Computed values

- Li2Mg2SnTe4 (#12): DFT (r2SCAN) ⟨d_NN⟩ (Li site, 8-fold coordination) 3.553 Å